When a Ga atom (bonded to 4 O; 2.93 Å from the defect) at interstitial H (charge -1; as H on metal; nearest metals Zn at 1.8 Å, In at 2.0 Å, Zn at 2.6 Å, Ga at 2.8 Å and Ga at 2.9 Å) in amorphous multicomponent oxide with In, Ga and Zn cations in a mole ratio of 1:3:2 is calculated with LAK on r²SCAN geometries (remark: such values missed their lab check; a learned potential made the glass; usually not the lowest form at this charge), the quadrupole coupling C_Q of ⁷¹Ga is 11.8 MHz.
We ran LAK on r²SCAN geometries on a Ga atom (bonded to 4 O; 3.38 Å from the defect) at an O vacancy holding one H (charge -1; as H on metal; the missing O was bonded to 3 Ga; nearest metals Ga at 1.6 Å, Ga at 1.7 Å, Ga at 2.1 Å, Ga at 3.4 Å and Ga at 3.5 Å) in amorphous multicomponent oxide with In, Ga and Zn cations in a mole ratio of 1:4:1 (remark: such values missed their lab check; a learned potential made the glass; metals trap two of the electrons, and in HSE06 such forms are almost never as stable as charge +1) and found that its quadrupole coupling C_Q of ⁷¹Ga is -16.2 MHz.